Calculated properties

* Cs2SO4 [Pnma]: r2SCAN meta-GGA centroid of the Cs-projected phonon DOS 63 cm^-1, centroid of the S-projected phonon DOS 665 cm^-1, centroid of the O-projected phonon DOS 467 cm^-1
* Sr4ScMoO8 [P2/m]: r2SCAN+U magnetization M 0.00 μB/atom
* BaMo2TeO9 [P21]: r2SCAN meta-GGA (remark: signs depend on the cell's orientation) piezo constant e14 0.49 C m⁻², piezo constant e16 0.94 C m⁻², piezo constant e21 0.29 C m⁻², piezo constant e22 1.13 C m⁻², piezo constant e23 0.38 C m⁻², piezo constant e25 0.07 C m⁻²
* SrTaF7 [P21/m], holes: HSE06 + spin-orbit coupling (remark: The holes are so heavy that they may hop rather than move in bands, which the calculation assumes) (PF/τ)_max (300 K) 8.2 ×10¹⁰ W/(m K² s), (PF/τ)_max (600 K) 15 ×10¹⁰ W/(m K² s), (PF/τ)_max (900 K) 15 ×10¹⁰ W/(m K² s)
* ZnWO<sub>4</sub> [P2<sub>1</sub>/c], valence-band holes: HSE06 + spin-orbit coupling Seebeck coefficient (1e+18 cm⁻³ doping, 900 K) 655 μV K⁻¹, Seebeck coefficient (1e+19 cm⁻³ doping, 900 K) 458 μV K⁻¹, Seebeck coefficient (1e+20 cm⁻³ doping, 900 K) 271 μV K⁻¹, Seebeck coefficient (1e+21 cm⁻³ doping, 900 K) 135 μV K⁻¹
* trigonal Y<sub>2</sub>O<sub>2</sub>S: r2SCAN meta-GGA mean atomic volume 16.4 Å3/atom
* aragonite-type SrCO<sub>3</sub>, n-type carriers: HSE06 + spin-orbit coupling (PF/τ)_max (300 K) 3.9 ×10¹⁰ W/(m K² s), (PF/τ)_max (600 K) 11 ×10¹⁰ W/(m K² s), (PF/τ)_max (900 K) 18 ×10¹⁰ W/(m K² s)
* MgCdSn<sub>2</sub>P<sub>4</sub> [I-4], valence-band holes: HSE06 + spin-orbit coupling (PF/τ)_max (300 K) 15 ×10¹⁰ W/(m K² s), (PF/τ)_max (600 K) 43 ×10¹⁰ W/(m K² s), (PF/τ)_max (900 K) 73 ×10¹⁰ W/(m K² s)
* Y<sub>2</sub>Cu<sub>2</sub>O<sub>5</sub> [Pnma]: r2SCAN meta-GGA one-dimensional r.m.s. amplitude of vibration of yttrium atoms at 0 K 0.035 Å, one-dimensional r.m.s. amplitude of vibration of copper atoms at 0 K 0.043 Å, one-dimensional r.m.s. amplitude of vibration of oxygen atoms at 0 K 0.055 Å
* LaMg<sub>3</sub>Bi<sub>3</sub> [R-3]: r2SCAN and r2SCAN+rVV10 highest infrared-active longitudinal optical mode frequency 241 cm^-1
* InAlCrF<sub>6</sub> [C2]: r2SCAN+U centroid of the In-projected phonon DOS 55 cm^-1, centroid of the Al-projected phonon DOS 446 cm^-1, centroid of the Cr-projected phonon DOS 224 cm^-1, centroid of the F-projected phonon DOS 299 cm^-1
* orthorhombic AlScCa₂S₅ [Cmc2₁]: r2SCAN meta-GGA average on-site force constant of Ca 64 N/m, average on-site force constant of Sc 144 N/m, average on-site force constant of Al 212 N/m, average on-site force constant of S 121 N/m